Relaxed structures from a DFT study of an adlayer of OH on Al-terminated Ni2Al3(10-11)

They can include metastable forms and reference structures, such as a clean host or a free molecule. Learned potentials proposed many of the starting structures, and made any amorphous part.

A slab (Al60HNi30O), relaxed in rev-vdW-DF2 with the first 50 atoms held:
92
Lattice="11.7163 0 0 -5.5533 10.3166 0 0 0 25" pbc="T T F"
Al 5.361 1.13 6
Al 1.908 3.193 6
Al -1.546 5.256 6
Al 6.716 7.32 6
Al 3.262 9.383 6
Al 2.685 0.572 6.107
Al 8.154 1.882 6.054
Al -0.769 2.635 6.107
Al 4.7 3.946 6.054
Al 7.493 4.698 6.107
Al 1.246 6.009 6.054
Al 4.039 6.762 6.107
Al -2.208 8.072 6.054
Al 0.585 8.825 6.107
Al 6.055 10.136 6.054
Ni 9.837 0.777 7.418
Ni 6.383 2.841 7.418
Ni 2.929 4.904 7.418
Ni -0.524 6.967 7.418
Ni -3.978 9.031 7.418
Ni 7.162 0.221 7.528
Ni 3.708 2.284 7.528
Ni 0.254 4.348 7.528
Ni -3.2 6.411 7.528
Ni 5.063 8.474 7.528
Al 2.598 0.427 8.839
Al -0.856 2.49 8.839
Al 7.407 4.553 8.839
Al 3.953 6.617 8.839
Al 0.499 8.68 8.839
Al 5.391 1.179 8.892
Al 8.184 1.932 8.946
Al 1.937 3.243 8.892
Al 4.73 3.995 8.946
Al -1.517 5.306 8.892
Al 1.276 6.059 8.946
Al 6.746 7.369 8.892
Al -2.178 8.122 8.946
Al 3.292 9.433 8.892
Al 6.085 10.185 8.946
Ni 7.074 0.074 10.257
Ni 3.62 2.138 10.257
Ni 0.166 4.201 10.257
Ni -3.287 6.264 10.257
Ni 4.975 8.328 10.257
Ni 0.945 1.582 10.366
Ni 9.207 3.645 10.366
Ni 5.753 5.708 10.366
Ni 2.299 7.771 10.366
Ni -1.155 9.835 10.366
Al 4.657 3.871 11.636
Al 1.213 5.93 11.637
Al 6.004 10.064 11.645
Al 2.597 0.44 11.707
Al 5.402 1.234 11.725
Al 8.094 1.778 11.68
Al -0.841 2.497 11.708
Al 7.421 4.607 11.742
Al -1.47 5.349 11.734
Al 3.966 6.62 11.713
Al -2.268 7.983 11.655
Al 0.528 8.717 11.73
Al 1.965 3.281 11.78
Al 6.754 7.414 11.785
Al 3.327 9.471 11.782
Ni 9.103 3.495 13.102
Ni 0.824 1.377 13.244
Ni 6.44 2.897 13.176
Ni -0.485 7.043 13.239
Ni 2.188 7.593 13.224
Ni -1.251 9.66 13.168
Ni 9.855 0.9 13.337
Ni 2.994 4.995 13.292
Ni 5.652 5.487 13.292
Ni -3.932 9.109 13.293
Al 2.789 0.679 14.434
Al 5.491 1.047 14.391
Al -0.728 2.778 14.432
Al 4.529 3.563 14.37
Al -1.652 5.294 14.404
Al 1.042 5.696 14.391
Al 4.146 6.961 14.423
Al 5.796 9.732 14.378
Al 1.897 3.174 14.488
Al 6.837 7.194 14.486
Al -2.303 7.894 14.474
Al 0.552 8.79 14.532
Al 3.089 9.496 14.48
Al 8.064 1.877 14.648
Al 7.483 4.55 14.644
O 7.741 3.202 16.023
H 8.422 3.392 16.696

A slab (Al60HNi30O), relaxed in rev-vdW-DF2 with the first 50 atoms held:
92
Lattice="11.7163 0 0 -5.5533 10.3166 0 0 0 25" pbc="T T F"
Al 5.361 1.13 6
Al 1.908 3.193 6
Al -1.546 5.256 6
Al 6.716 7.32 6
Al 3.262 9.383 6
Al 2.685 0.572 6.107
Al 8.154 1.882 6.054
Al -0.769 2.635 6.107
Al 4.7 3.946 6.054
Al 7.493 4.698 6.107
Al 1.246 6.009 6.054
Al 4.039 6.762 6.107
Al -2.208 8.072 6.054
Al 0.585 8.825 6.107
Al 6.055 10.136 6.054
Ni 9.837 0.777 7.418
Ni 6.383 2.841 7.418
Ni 2.929 4.904 7.418
Ni -0.524 6.967 7.418
Ni -3.978 9.031 7.418
Ni 7.162 0.221 7.528
Ni 3.708 2.284 7.528
Ni 0.254 4.348 7.528
Ni -3.2 6.411 7.528
Ni 5.063 8.474 7.528
Al 2.598 0.427 8.839
Al -0.856 2.49 8.839
Al 7.407 4.553 8.839
Al 3.953 6.617 8.839
Al 0.499 8.68 8.839
Al 5.391 1.179 8.892
Al 8.184 1.932 8.946
Al 1.937 3.243 8.892
Al 4.73 3.995 8.946
Al -1.517 5.306 8.892
Al 1.276 6.059 8.946
Al 6.746 7.369 8.892
Al -2.178 8.122 8.946
Al 3.292 9.433 8.892
Al 6.085 10.185 8.946
Ni 7.074 0.074 10.257
Ni 3.62 2.138 10.257
Ni 0.166 4.201 10.257
Ni -3.287 6.264 10.257
Ni 4.975 8.328 10.257
Ni 0.945 1.582 10.366
Ni 9.207 3.645 10.366
Ni 5.753 5.708 10.366
Ni 2.299 7.771 10.366
Ni -1.155 9.835 10.366
Al 1.197 5.926 11.639
Al -2.261 7.994 11.623
Al 6 10.043 11.634
Al 2.616 0.447 11.704
Al 8.11 1.801 11.65
Al -0.842 2.525 11.731
Al 4.636 3.862 11.654
Al 7.422 4.565 11.72
Al 3.966 6.633 11.724
Al 0.516 8.711 11.697
Al 5.419 1.223 11.766
Al 1.946 3.277 11.805
Al -1.499 5.361 11.75
Al 6.767 7.398 11.762
Al 3.314 9.472 11.771
Ni 0.838 1.4 13.138
Ni 5.647 5.513 13.206
Ni -0.481 7.091 13.209
Ni 2.189 7.587 13.197
Ni -3.929 9.086 13.23
Ni -1.274 9.655 13.195
Ni 9.89 0.852 13.285
Ni 6.423 2.922 13.281
Ni 9.107 3.441 13.266
Ni 2.957 4.971 13.306
Al 7.963 1.568 14.421
Al 4.527 3.679 14.443
Al -1.513 5.242 14.436
Al 1.052 5.762 14.397
Al -2.382 7.768 14.39
Al 0.632 8.91 14.442
Al 5.932 9.879 14.413
Al 2.683 0.6 14.461
Al 5.316 1.114 14.472
Al -0.739 2.626 14.526
Al 7.55 4.779 14.478
Al 4.064 6.798 14.482
Al 6.684 7.305 14.465
Al 3.28 9.338 14.469
Al 1.882 3.137 14.571
O 0.48 2.903 15.959
H 0.679 2.089 16.471

A slab (Al60H5Ni30O5), relaxed in rev-vdW-DF2 with the first 50 atoms held:
100
Lattice="11.7163 0 0 -5.5533 10.3166 0 0 0 25" pbc="T T F"
Al 5.361 1.13 6
Al 1.908 3.193 6
Al -1.546 5.256 6
Al 6.716 7.32 6
Al 3.262 9.383 6
Al 2.685 0.572 6.107
Al 8.154 1.882 6.054
Al -0.769 2.635 6.107
Al 4.7 3.946 6.054
Al 7.493 4.698 6.107
Al 1.246 6.009 6.054
Al 4.039 6.762 6.107
Al -2.208 8.072 6.054
Al 0.585 8.825 6.107
Al 6.055 10.136 6.054
Ni 9.837 0.777 7.418
Ni 6.383 2.841 7.418
Ni 2.929 4.904 7.418
Ni -0.524 6.967 7.418
Ni -3.978 9.031 7.418
Ni 7.162 0.221 7.528
Ni 3.708 2.284 7.528
Ni 0.254 4.348 7.528
Ni -3.2 6.411 7.528
Ni 5.063 8.474 7.528
Al 2.598 0.427 8.839
Al -0.856 2.49 8.839
Al 7.407 4.553 8.839
Al 3.953 6.617 8.839
Al 0.499 8.68 8.839
Al 5.391 1.179 8.892
Al 8.184 1.932 8.946
Al 1.937 3.243 8.892
Al 4.73 3.995 8.946
Al -1.517 5.306 8.892
Al 1.276 6.059 8.946
Al 6.746 7.369 8.892
Al -2.178 8.122 8.946
Al 3.292 9.433 8.892
Al 6.085 10.185 8.946
Ni 7.074 0.074 10.257
Ni 3.62 2.138 10.257
Ni 0.166 4.201 10.257
Ni -3.287 6.264 10.257
Ni 4.975 8.328 10.257
Ni 0.945 1.582 10.366
Ni 9.207 3.645 10.366
Ni 5.753 5.708 10.366
Ni 2.299 7.771 10.366
Ni -1.155 9.835 10.366
Al 1.184 5.937 11.634
Al 5.459 1.23 11.725
Al 8.126 1.783 11.711
Al -0.846 2.508 11.739
Al 1.953 3.305 11.725
Al 4.649 3.841 11.673
Al 7.424 4.556 11.697
Al 3.964 6.641 11.692
Al 6.783 7.434 11.7
Al -2.275 8 11.686
Al 0.511 8.702 11.702
Al 5.988 10.048 11.685
Al 2.639 0.507 11.791
Al -1.494 5.373 11.757
Al 3.304 9.476 11.793
Ni 0.832 1.416 13.139
Ni 5.672 5.582 13.096
Ni 9.15 3.515 13.207
Ni 3.008 4.971 13.239
Ni 2.184 7.569 13.158
Ni -3.941 9.122 13.188
Ni -1.252 9.685 13.18
Ni 9.871 0.869 13.325
Ni 6.431 2.927 13.297
Ni -0.481 7.085 13.294
Al 4.907 1.341 14.32
Al 2.208 2.953 14.335
Al 6.687 7.364 14.349
Al 7.526 4.825 14.438
Al 1.057 5.591 14.372
Al 0.594 8.888 14.434
Al -1.581 5.317 14.454
Al 4.06 6.793 14.453
Al 3.324 9.32 14.489
Al 8.117 1.918 14.631
Al -0.66 2.696 14.595
Al 4.705 3.955 14.551
Al -2.338 7.946 14.595
Al 5.97 9.987 14.597
Al 2.43 0.242 14.979
O 1.827 9.506 15.649
O 0.845 0.155 16.096
O -2.382 9.117 16.084
H 7.416 0.061 16.171
O 7.952 1.615 16.377
O -0.696 2.348 16.375
H 0.441 0.998 16.456
H 8.815 1.667 16.836
H -2.971 8.906 16.832
H -0.497 3.104 16.951

A slab (Al60H5Ni30O5), relaxed in rev-vdW-DF2 with the first 50 atoms held:
100
Lattice="11.7163 0 0 -5.5533 10.3166 0 0 0 25" pbc="T T F"
Al 5.361 1.13 6
Al 1.908 3.193 6
Al -1.546 5.256 6
Al 6.716 7.32 6
Al 3.262 9.383 6
Al 2.685 0.572 6.107
Al 8.154 1.882 6.054
Al -0.769 2.635 6.107
Al 4.7 3.946 6.054
Al 7.493 4.698 6.107
Al 1.246 6.009 6.054
Al 4.039 6.762 6.107
Al -2.208 8.072 6.054
Al 0.585 8.825 6.107
Al 6.055 10.136 6.054
Ni 9.837 0.777 7.418
Ni 6.383 2.841 7.418
Ni 2.929 4.904 7.418
Ni -0.524 6.967 7.418
Ni -3.978 9.031 7.418
Ni 7.162 0.221 7.528
Ni 3.708 2.284 7.528
Ni 0.254 4.348 7.528
Ni -3.2 6.411 7.528
Ni 5.063 8.474 7.528
Al 2.598 0.427 8.839
Al -0.856 2.49 8.839
Al 7.407 4.553 8.839
Al 3.953 6.617 8.839
Al 0.499 8.68 8.839
Al 5.391 1.179 8.892
Al 8.184 1.932 8.946
Al 1.937 3.243 8.892
Al 4.73 3.995 8.946
Al -1.517 5.306 8.892
Al 1.276 6.059 8.946
Al 6.746 7.369 8.892
Al -2.178 8.122 8.946
Al 3.292 9.433 8.892
Al 6.085 10.185 8.946
Ni 7.074 0.074 10.257
Ni 3.62 2.138 10.257
Ni 0.166 4.201 10.257
Ni -3.287 6.264 10.257
Ni 4.975 8.328 10.257
Ni 0.945 1.582 10.366
Ni 9.207 3.645 10.366
Ni 5.753 5.708 10.366
Ni 2.299 7.771 10.366
Ni -1.155 9.835 10.366
Al 1.22 5.949 11.626
Al 8.093 1.805 11.712
Al -0.848 2.508 11.729
Al 1.957 3.311 11.684
Al 4.652 3.836 11.665
Al -1.46 5.378 11.718
Al 3.969 6.673 11.721
Al 6.788 7.403 11.742
Al -2.248 8.002 11.656
Al 0.521 8.717 11.701
Al 5.995 10.027 11.702
Al 2.624 0.472 11.765
Al 5.422 1.22 11.777
Al 7.463 4.621 11.802
Al 3.308 9.487 11.795
Ni 5.636 5.559 13.046
Ni 0.833 1.414 13.13
Ni 2.985 4.977 13.133
Ni 9.14 3.484 13.17
Ni -0.404 7.104 13.204
Ni -3.924 9.05 13.229
Ni 9.907 0.864 13.334
Ni 6.39 2.957 13.3
Ni 2.212 7.578 13.28
Ni -1.278 9.698 13.253
Al 2.075 3.102 14.297
Al 5.112 1.282 14.447
Al -1.555 5.316 14.368
Al 1.078 5.626 14.358
Al 6.727 7.186 14.425
Al -2.274 7.86 14.437
Al 0.703 9.063 14.42
Al 3.399 9.311 14.489
Al 7.953 1.612 14.597
Al -0.719 2.659 14.587
Al 4.611 3.99 14.616
Al 4.069 6.65 14.589
Al 6.043 9.926 14.63
Al 2.476 0.471 14.701
Al 7.589 4.321 14.85
O 7.164 5.862 15.868
O 1.096 0.118 16.031
O 4.328 5.313 15.988
O 7.987 2.869 16.05
O -0.864 2.49 16.378
H 7.924 6.154 16.418
H 0.76 0.888 16.543
H 8.886 2.863 16.469
H 5.118 5.511 16.534
H -0.438 3.205 16.88

A slab (Al60H5Ni30O5), relaxed in rev-vdW-DF2 with the first 50 atoms held:
100
Lattice="11.7163 0 0 -5.5533 10.3166 0 0 0 25" pbc="T T F"
Al 5.361 1.13 6
Al 1.908 3.193 6
Al -1.546 5.256 6
Al 6.716 7.32 6
Al 3.262 9.383 6
Al 2.685 0.572 6.107
Al 8.154 1.882 6.054
Al -0.769 2.635 6.107
Al 4.7 3.946 6.054
Al 7.493 4.698 6.107
Al 1.246 6.009 6.054
Al 4.039 6.762 6.107
Al -2.208 8.072 6.054
Al 0.585 8.825 6.107
Al 6.055 10.136 6.054
Ni 9.837 0.777 7.418
Ni 6.383 2.841 7.418
Ni 2.929 4.904 7.418
Ni -0.524 6.967 7.418
Ni -3.978 9.031 7.418
Ni 7.162 0.221 7.528
Ni 3.708 2.284 7.528
Ni 0.254 4.348 7.528
Ni -3.2 6.411 7.528
Ni 5.063 8.474 7.528
Al 2.598 0.427 8.839
Al -0.856 2.49 8.839
Al 7.407 4.553 8.839
Al 3.953 6.617 8.839
Al 0.499 8.68 8.839
Al 5.391 1.179 8.892
Al 8.184 1.932 8.946
Al 1.937 3.243 8.892
Al 4.73 3.995 8.946
Al -1.517 5.306 8.892
Al 1.276 6.059 8.946
Al 6.746 7.369 8.892
Al -2.178 8.122 8.946
Al 3.292 9.433 8.892
Al 6.085 10.185 8.946
Ni 7.074 0.074 10.257
Ni 3.62 2.138 10.257
Ni 0.166 4.201 10.257
Ni -3.287 6.264 10.257
Ni 4.975 8.328 10.257
Ni 0.945 1.582 10.366
Ni 9.207 3.645 10.366
Ni 5.753 5.708 10.366
Ni 2.299 7.771 10.366
Ni -1.155 9.835 10.366
Al 1.177 5.936 11.618
Al -2.265 8.009 11.629
Al 8.111 1.78 11.719
Al 1.963 3.312 11.698
Al 4.656 3.846 11.656
Al 7.416 4.543 11.702
Al -1.509 5.364 11.75
Al 3.981 6.662 11.683
Al 6.786 7.413 11.728
Al 0.512 8.715 11.701
Al 5.992 10.053 11.69
Al 2.652 0.514 11.807
Al 5.431 1.227 11.755
Al -0.84 2.513 11.753
Al 3.309 9.484 11.788
Ni 2.987 5.021 13.143
Ni 5.65 5.556 13.141
Ni 2.181 7.589 13.134
Ni 0.851 1.419 13.171
Ni 9.142 3.487 13.226
Ni -0.472 7.05 13.24
Ni -3.953 9.115 13.222
Ni -1.26 9.647 13.206
Ni 9.866 0.861 13.339
Ni 6.413 2.905 13.335
Al 2.035 3.147 14.328
Al 5.055 1.219 14.436
Al 7.544 4.835 14.425
Al -1.508 5.242 14.441
Al 1.107 5.699 14.385
Al 6.624 7.359 14.396
Al -2.409 7.773 14.373
Al 4.579 3.868 14.479
Al 4.023 6.774 14.451
Al 0.581 8.841 14.452
Al 3.314 9.309 14.487
Al -0.713 2.613 14.648
Al 5.955 9.973 14.619
Al 8.091 1.893 14.657
Al 2.392 0.367 14.861
O 1.833 9.448 15.674
O 3.884 0.811 15.934
O 0.942 0.108 16.073
H 1.868 10.314 16.203
O 7.957 1.574 16.405
O -0.713 2.272 16.426
H 0.547 0.911 16.511
H 3.739 1.549 16.562
H 8.824 1.625 16.856
H -0.534 3.034 17.001

A slab (Al60H5Ni30O5), relaxed in rev-vdW-DF2 with the first 50 atoms held:
100
Lattice="11.7163 0 0 -5.5533 10.3166 0 0 0 25" pbc="T T F"
Al 5.361 1.13 6
Al 1.908 3.193 6
Al -1.546 5.256 6
Al 6.716 7.32 6
Al 3.262 9.383 6
Al 2.685 0.572 6.107
Al 8.154 1.882 6.054
Al -0.769 2.635 6.107
Al 4.7 3.946 6.054
Al 7.493 4.698 6.107
Al 1.246 6.009 6.054
Al 4.039 6.762 6.107
Al -2.208 8.072 6.054
Al 0.585 8.825 6.107
Al 6.055 10.136 6.054
Ni 9.837 0.777 7.418
Ni 6.383 2.841 7.418
Ni 2.929 4.904 7.418
Ni -0.524 6.967 7.418
Ni -3.978 9.031 7.418
Ni 7.162 0.221 7.528
Ni 3.708 2.284 7.528
Ni 0.254 4.348 7.528
Ni -3.2 6.411 7.528
Ni 5.063 8.474 7.528
Al 2.598 0.427 8.839
Al -0.856 2.49 8.839
Al 7.407 4.553 8.839
Al 3.953 6.617 8.839
Al 0.499 8.68 8.839
Al 5.391 1.179 8.892
Al 8.184 1.932 8.946
Al 1.937 3.243 8.892
Al 4.73 3.995 8.946
Al -1.517 5.306 8.892
Al 1.276 6.059 8.946
Al 6.746 7.369 8.892
Al -2.178 8.122 8.946
Al 3.292 9.433 8.892
Al 6.085 10.185 8.946
Ni 7.074 0.074 10.257
Ni 3.62 2.138 10.257
Ni 0.166 4.201 10.257
Ni -3.287 6.264 10.257
Ni 4.975 8.328 10.257
Ni 0.945 1.582 10.366
Ni 9.207 3.645 10.366
Ni 5.753 5.708 10.366
Ni 2.299 7.771 10.366
Ni -1.155 9.835 10.366
Al 4.665 3.885 11.628
Al 2.594 0.432 11.705
Al 5.415 1.266 11.701
Al 8.104 1.8 11.697
Al 1.992 3.276 11.705
Al 7.42 4.577 11.715
Al -1.49 5.365 11.741
Al 1.183 5.907 11.666
Al 3.994 6.659 11.726
Al -2.243 7.979 11.702
Al 3.31 9.491 11.745
Al 5.989 10.056 11.663
Al -0.838 2.53 11.762
Al 6.782 7.413 11.795
Al 0.538 8.755 11.765
Ni 2.973 4.982 13.145
Ni 2.21 7.597 13.067
Ni 0.796 1.409 13.198
Ni 9.145 3.482 13.239
Ni -0.413 7.057 13.25
Ni -1.247 9.682 13.158
Ni 9.82 0.857 13.278
Ni 6.451 2.961 13.267
Ni 5.633 5.54 13.268
Ni -3.895 9.11 13.348
Al 5.337 1.162 14.331
Al 1.76 3.291 14.335
Al 2.72 0.734 14.418
Al 4.465 3.653 14.364
Al 7.621 4.853 14.447
Al -1.341 5.196 14.39
Al 3.219 9.314 14.405
Al 5.874 9.903 14.447
Al 6.671 7.338 14.505
Al 8.045 1.853 14.646
Al 1.306 5.926 14.624
Al 3.935 6.723 14.589
Al -2.25 7.845 14.627
Al -0.811 2.493 14.723
Al 0.39 8.772 14.757
O 1.881 9.315 15.76
O 2.623 6.34 15.989
O -0.995 8.322 16.036
H 1.946 10.216 16.242
O 7.977 1.471 16.387
O -0.982 2.084 16.449
H 2.444 7.106 16.571
H -1.234 8.992 16.704
H 8.874 1.585 16.782
H -0.526 2.637 17.103

A slab (Al60H7Ni30O7), relaxed in rev-vdW-DF2 with the first 50 atoms held:
104
Lattice="11.7163 0 0 -5.5533 10.3166 0 0 0 25" pbc="T T F"
Al 5.361 1.13 6
Al 1.908 3.193 6
Al -1.546 5.256 6
Al 6.716 7.32 6
Al 3.262 9.383 6
Al 2.685 0.572 6.107
Al 8.154 1.882 6.054
Al -0.769 2.635 6.107
Al 4.7 3.946 6.054
Al 7.493 4.698 6.107
Al 1.246 6.009 6.054
Al 4.039 6.762 6.107
Al -2.208 8.072 6.054
Al 0.585 8.825 6.107
Al 6.055 10.136 6.054
Ni 9.837 0.777 7.418
Ni 6.383 2.841 7.418
Ni 2.929 4.904 7.418
Ni -0.524 6.967 7.418
Ni -3.978 9.031 7.418
Ni 7.162 0.221 7.528
Ni 3.708 2.284 7.528
Ni 0.254 4.348 7.528
Ni -3.2 6.411 7.528
Ni 5.063 8.474 7.528
Al 2.598 0.427 8.839
Al -0.856 2.49 8.839
Al 7.407 4.553 8.839
Al 3.953 6.617 8.839
Al 0.499 8.68 8.839
Al 5.391 1.179 8.892
Al 8.184 1.932 8.946
Al 1.937 3.243 8.892
Al 4.73 3.995 8.946
Al -1.517 5.306 8.892
Al 1.276 6.059 8.946
Al 6.746 7.369 8.892
Al -2.178 8.122 8.946
Al 3.292 9.433 8.892
Al 6.085 10.185 8.946
Ni 7.074 0.074 10.257
Ni 3.62 2.138 10.257
Ni 0.166 4.201 10.257
Ni -3.287 6.264 10.257
Ni 4.975 8.328 10.257
Ni 0.945 1.582 10.366
Ni 9.207 3.645 10.366
Ni 5.753 5.708 10.366
Ni 2.299 7.771 10.366
Ni -1.155 9.835 10.366
Al 1.194 5.94 11.62
Al 8.119 1.787 11.729
Al -0.859 2.516 11.741
Al 1.952 3.31 11.673
Al 4.649 3.828 11.669
Al 7.423 4.56 11.699
Al -1.476 5.387 11.706
Al 3.972 6.666 11.693
Al 6.812 7.406 11.73
Al -2.258 8.009 11.702
Al 0.514 8.714 11.72
Al 5.997 10.028 11.694
Al 2.631 0.464 11.765
Al 5.447 1.225 11.768
Al 3.299 9.481 11.816
Ni 5.646 5.572 13.027
Ni 0.833 1.427 13.1
Ni 2.996 4.973 13.111
Ni 9.126 3.523 13.242
Ni 2.21 7.561 13.175
Ni -3.923 9.073 13.231
Ni 9.896 0.853 13.342
Ni -0.468 7.102 13.282
Ni -1.24 9.712 13.321
Ni 6.418 2.962 13.365
Al 2.104 3.105 14.269
Al 5.006 1.372 14.411
Al 7.488 4.843 14.435
Al -1.475 5.268 14.356
Al 1.118 5.656 14.356
Al 6.526 7.394 14.39
Al 0.67 8.874 14.471
Al 3.439 9.238 14.515
Al 8.12 1.893 14.647
Al -0.675 2.65 14.61
Al 4.636 4.024 14.627
Al 3.989 6.617 14.571
Al -2.261 7.98 14.645
Al 6.056 10.028 14.647
Al 2.454 0.496 14.686
O 7.204 6.168 15.733
O 1.933 9.461 15.677
O 4.339 5.322 15.994
O 1.129 0.17 16.057
H 7.521 0.015 16.197
H 7.977 6.597 16.226
O 8.018 1.596 16.399
O -0.624 2.32 16.388
O -2.523 7.767 16.407
H 0.761 0.974 16.511
H 5.118 5.562 16.538
H 8.898 1.646 16.825
H -2.952 8.506 16.876
H -0.457 3.091 16.956

A slab (Al60H7Ni30O7), relaxed in rev-vdW-DF2 with the first 50 atoms held:
104
Lattice="11.7163 0 0 -5.5533 10.3166 0 0 0 25" pbc="T T F"
Al 5.361 1.13 6
Al 1.908 3.193 6
Al -1.546 5.256 6
Al 6.716 7.32 6
Al 3.262 9.383 6
Al 2.685 0.572 6.107
Al 8.154 1.882 6.054
Al -0.769 2.635 6.107
Al 4.7 3.946 6.054
Al 7.493 4.698 6.107
Al 1.246 6.009 6.054
Al 4.039 6.762 6.107
Al -2.208 8.072 6.054
Al 0.585 8.825 6.107
Al 6.055 10.136 6.054
Ni 9.837 0.777 7.418
Ni 6.383 2.841 7.418
Ni 2.929 4.904 7.418
Ni -0.524 6.967 7.418
Ni -3.978 9.031 7.418
Ni 7.162 0.221 7.528
Ni 3.708 2.284 7.528
Ni 0.254 4.348 7.528
Ni -3.2 6.411 7.528
Ni 5.063 8.474 7.528
Al 2.598 0.427 8.839
Al -0.856 2.49 8.839
Al 7.407 4.553 8.839
Al 3.953 6.617 8.839
Al 0.499 8.68 8.839
Al 5.391 1.179 8.892
Al 8.184 1.932 8.946
Al 1.937 3.243 8.892
Al 4.73 3.995 8.946
Al -1.517 5.306 8.892
Al 1.276 6.059 8.946
Al 6.746 7.369 8.892
Al -2.178 8.122 8.946
Al 3.292 9.433 8.892
Al 6.085 10.185 8.946
Ni 7.074 0.074 10.257
Ni 3.62 2.138 10.257
Ni 0.166 4.201 10.257
Ni -3.287 6.264 10.257
Ni 4.975 8.328 10.257
Ni 0.945 1.582 10.366
Ni 9.207 3.645 10.366
Ni 5.753 5.708 10.366
Ni 2.299 7.771 10.366
Ni -1.155 9.835 10.366
Al 1.209 5.943 11.599
Al 5.443 1.242 11.743
Al 8.113 1.788 11.73
Al -0.863 2.503 11.732
Al 1.949 3.31 11.673
Al 4.644 3.841 11.668
Al 7.423 4.561 11.705
Al -1.473 5.364 11.726
Al 3.965 6.673 11.71
Al 6.813 7.403 11.75
Al -2.246 7.996 11.684
Al 6.005 10.021 11.706
Al 2.622 0.474 11.769
Al 0.561 8.774 11.774
Al 3.314 9.477 11.809
Ni 5.653 5.582 13.043
Ni 0.824 1.425 13.11
Ni 2.992 4.965 13.113
Ni -0.424 7.079 13.132
Ni 9.13 3.525 13.227
Ni 2.178 7.549 13.225
Ni -1.238 9.716 13.186
Ni 9.884 0.858 13.34
Ni -3.907 9.06 13.271
Ni 6.396 2.956 13.354
Al 2.133 3.072 14.267
Al 1.064 5.602 14.312
Al 4.953 1.361 14.358
Al 7.467 4.797 14.448
Al -1.568 5.348 14.403
Al 6.597 7.364 14.448
Al 3.348 9.268 14.494
Al 8.11 1.907 14.638
Al -0.682 2.688 14.591
Al 4.629 4.034 14.631
Al 3.994 6.645 14.571
Al -2.173 7.94 14.595
Al 6.007 10 14.648
Al 2.425 0.458 14.724
Al 0.475 8.788 14.691
O 1.881 9.502 15.664
O 7.081 6.035 15.852
O 1.054 0.186 16.049
O 4.309 5.334 15.993
O -0.869 8.431 15.992
H 7.476 0.043 16.2
O 8.007 1.636 16.395
O -0.64 2.366 16.371
H 7.88 6.252 16.377
H 0.685 1.001 16.484
H 5.102 5.566 16.52
H -0.706 7.773 16.693
H 8.891 1.675 16.813
H -0.467 3.142 16.93

A slab (Al60H7Ni30O7), relaxed in rev-vdW-DF2 with the first 50 atoms held:
104
Lattice="11.7163 0 0 -5.5533 10.3166 0 0 0 25" pbc="T T F"
Al 5.361 1.13 6
Al 1.908 3.193 6
Al -1.546 5.256 6
Al 6.716 7.32 6
Al 3.262 9.383 6
Al 2.685 0.572 6.107
Al 8.154 1.882 6.054
Al -0.769 2.635 6.107
Al 4.7 3.946 6.054
Al 7.493 4.698 6.107
Al 1.246 6.009 6.054
Al 4.039 6.762 6.107
Al -2.208 8.072 6.054
Al 0.585 8.825 6.107
Al 6.055 10.136 6.054
Ni 9.837 0.777 7.418
Ni 6.383 2.841 7.418
Ni 2.929 4.904 7.418
Ni -0.524 6.967 7.418
Ni -3.978 9.031 7.418
Ni 7.162 0.221 7.528
Ni 3.708 2.284 7.528
Ni 0.254 4.348 7.528
Ni -3.2 6.411 7.528
Ni 5.063 8.474 7.528
Al 2.598 0.427 8.839
Al -0.856 2.49 8.839
Al 7.407 4.553 8.839
Al 3.953 6.617 8.839
Al 0.499 8.68 8.839
Al 5.391 1.179 8.892
Al 8.184 1.932 8.946
Al 1.937 3.243 8.892
Al 4.73 3.995 8.946
Al -1.517 5.306 8.892
Al 1.276 6.059 8.946
Al 6.746 7.369 8.892
Al -2.178 8.122 8.946
Al 3.292 9.433 8.892
Al 6.085 10.185 8.946
Ni 7.074 0.074 10.257
Ni 3.62 2.138 10.257
Ni 0.166 4.201 10.257
Ni -3.287 6.264 10.257
Ni 4.975 8.328 10.257
Ni 0.945 1.582 10.366
Ni 9.207 3.645 10.366
Ni 5.753 5.708 10.366
Ni 2.299 7.771 10.366
Ni -1.155 9.835 10.366
Al 1.214 5.954 11.604
Al 8.081 1.802 11.725
Al -0.849 2.501 11.733
Al 1.954 3.318 11.691
Al 4.645 3.856 11.671
Al -1.459 5.356 11.691
Al 3.977 6.695 11.723
Al -2.26 7.98 11.671
Al 0.557 8.739 11.723
Al 6.019 10.033 11.724
Al 2.631 0.495 11.804
Al 5.409 1.246 11.758
Al 7.452 4.614 11.804
Al 6.796 7.416 11.758
Al 3.325 9.489 11.794
Ni 2.976 5.029 13.104
Ni 5.647 5.578 13.053
Ni -0.436 7.067 13.104
Ni -1.218 9.679 13.053
Ni 0.842 1.427 13.166
Ni 9.121 3.481 13.166
Ni 9.891 0.866 13.339
Ni 6.348 2.954 13.338
Ni 2.186 7.581 13.292
Ni -3.861 9.053 13.337
Al 2.03 3.179 14.309
Al -1.616 5.357 14.31
Al 1.036 5.656 14.328
Al 5.193 1.146 14.429
Al 6.812 7.179 14.429
Al 3.251 9.364 14.483
Al 7.958 1.656 14.628
Al -0.735 2.689 14.574
Al 4.566 4.027 14.614
Al 4.094 6.725 14.572
Al -2.072 7.992 14.614
Al 0.528 8.855 14.572
Al 5.949 9.854 14.628
Al 2.333 0.455 14.852
Al 7.558 4.334 14.851
O 3.876 0.857 15.885
O 7.181 5.882 15.886
O 4.318 5.404 15.974
O -0.743 8.427 15.973
O 0.882 0.159 16.08
O 7.987 2.915 16.08
O -0.84 2.507 16.375
H 0.459 0.954 16.494
H 3.749 1.641 16.46
H 8.886 2.919 16.496
H 5.117 5.593 16.509
H 7.932 6.142 16.46
H -0.955 9.22 16.508
H -0.409 3.232 16.86
